First-principles data

pristine tantalum (110) substrate, surface Ta atom (bonded to 10 Ta, and to 2 C of the adsorbate; 0.1 Å above the adsorbate-free surface's top heavy atom) beside intact adsorbed HfCp(NMe2)3, coverage 0.81 per nm²
functional: r²SCAN on r²SCAN+rVV10 geometries
remark: partly dissociated, with a bond stretched by over 18%
Ta Bader charge (ground state): 0.18 e
Bader charge on Ta in the core-hole state, including the charge of the hole: -0.52 e